Computed values

| Crystal | Space group | Case | Functional | Remark | Result | expt. |
|---|---|---|---|---|---|---|
| CsRb4Br5 | I4/mmm | (110) surface, 13.9 Å film | DFT (PBEsol) | - | theoretical minimum direct band gap 4.166 eV | - |
| AgF2Na(100) slab | #12 | 8.2 Å film | DFT-LDA | - | theoretical minimum direct band gap 2.418 eV | - |
| CdSe(001) slab | #136 | 4.3 Å film | HSEsol | - | theoretical minimum direct band gap 3.244 eV | bulk CdSe (P63mc): band gap 1.74 eV (300 K) |
| MgGaNO | Pca21 | (100) surface, 5.6 Å film | DFT (PBEsol) | - | theoretical minimum direct band gap 1.882 eV | - |
| LiCN4H2O | P-1 | sheet, 2 layers | HSE12 | - | theoretical minimum direct band gap 5.995 eV | - |
| La2O7Ti2 | #12 | - | vdW-DF2 | - | theoretical minimum direct band gap 4.123 eV | La2O7Ti2 (monoclinic perovskite, P21): band gap 3.8 eV |
| HfPt4S4Se6 | #12 | sheet, 1 layer | optB88-vdW | - | theoretical minimum direct band gap 1.264 eV | - |
| Sc2Te3(001) slab | #70 | 12.2 Å film | DFT (PBEsol) | - | theoretical minimum direct band gap 0.466 eV | - |
| FeSSe(010) slab | #14 | 13.8 Å film | HISS | - | theoretical minimum direct band gap 3.086 eV | - |
| CaO3Sr2 | #164 | - | HSE06 hybrid DFT | - | theoretical minimum direct band gap 5.072 eV; harmonic mean of the directional hole effective masses 0.839 m_e | - |
| Ag2SrTe2(001) slab | #15 | 6.8 Å film | HISS | - | theoretical minimum direct band gap 1.994 eV | - |
| O6SrTa2(11-20) slab | #162 | 5.3 Å film | HISS | - | theoretical minimum direct band gap 6.825 eV | bulk O6SrTa2 (orthorhombic, Pnma): band gap 4.4 eV |
| Mg2ZnN2 | I4/mmm | (110) surface, 8.8 Å film | HSE03 | - | theoretical minimum direct band gap 1.872 eV | - |
| Al3InSb4(11-20) slab | #160 | 4.4 Å film | N12 | - | theoretical minimum direct band gap 1.538 eV | - |
| Cs2Pb2STe2 | C2/m | (010) surface, 10.5 Å film | DFT (PBEsol) | - | theoretical minimum direct band gap 1.213 eV | - |
| Bi5Sb7(010) slab | #8 | 13.2 Å film | HSE06 hybrid DFT | doubtful: the cells may differ in a second way, such as a distortion that only some of them made, so their differences needn't come from the stated change | theoretical minimum direct band gap 0.562 eV | - |